According to hybrid DFT (HSE06), magnesium cadmium hafnium oxide (MgCd5HfO8) [No. 71] (remark: doubtful: it includes the strain energy of another functional's geometry) has an energy of mixing from Mg6HfO8 and Cd6HfO8 in the Fm-3m structure of 26.16 meV/atom.
According to DFT (PBEsol), Ca4P2ClBr [No. 10] has a transverse speed of sound in a polycrystal of 2.912 km/s and an elastic Debye temperature of 327.3 K.
At the SOGGA level, Ti2Cr intermetallic [No. 63] (-1% isotropic strain within the (001) plane) shows a volume of 14.4 Å³/atom.
At the r2SCANh level, francium sodium gallium fluoride (Fr2NaGaF6) [No. 225] shows a calculated band gap of 7.57 eV.
According to DFT (r2SCAN), indium aluminum phosphide (InAlP2) [No. 115] (+0.5% isotropic strain within the (110) plane) has an energy relative to the unstrained cell of 0.398 meV/atom and a mean in-plane stress, positive in tension of 0.567 GPa.
According to vdW-DF3-opt2, potassium rhodium selenide (KRhSe2) [No. 166] has a formation energy of -0.74 eV/atom.
At the DFT (PBEsol) level, CuAu4Sn [C2/m] (remark: doubtful: the cells may differ in a second way, such as a distortion that only some of them made, so their differences needn't come from the stated change) shows a mean distance from Cu to its 12 nearest neighbours of 2.871 Å and a mean distance from Au to its 12 nearest neighbours of 2.928 Å.
At the r2SCAN+D3(BJ) level, In4Se5S [No. 8] (-2.4% axial strain in the [010] direction) shows a lattice constant a of 19.04 Å, a lattice constant b of 3.815 Å, a lattice constant c of 6.977 Å, a density of 5.843 g/cm³, a mean distance to the nearest neighbour of 2.613 Å and a shortest distance from Se to its first shell of neighbours of 2.616 Å.
According to LDA+SOC, WZnAl2 intermetallic [No. 119] has a lowest optical phonon at the zone centre (negative if imaginary) of 136.1 cm⁻¹.
According to DFT (r2SCAN), Cd3Zn2S4Se [No. 160] has a formation energy of -0.84 eV/atom.
At the PET-OMat-S (machine-learned potential) level, MgCd2Hg2Se5 [R3m] shows a volume of 29.6 Å³/atom.
According to DFT (r2SCAN), lanthanum scandium aluminum oxide (La2ScAlO6) [No. 148] (remark: without LO-TO splitting) has a highest zone-center phonon frequency of 731 cm-1.